DFT results

## wurtzite Al₀.₆₇Sc₀.₃₃N(0001) capacitor with short-circuited W(110) electrodes, 8 cation planes thick, ordered alloy with zigzag chains of the rarer cation, bcc W strained to fit the film, abrupt single-domain model, with 2/3 N added for each outermost cation at its top interface
r²SCAN+rVV10 results
remark: not checked against measurements; an electrode reconstructed
difference between the polarities in the two interfaces' mean electron barrier (polarized up minus down): -0.19 eV
energy difference between the polarities (polarized up minus down): -1.60 J/m²
voltage on the top electrode that makes both polarities equally stable (to first order): 0.74 V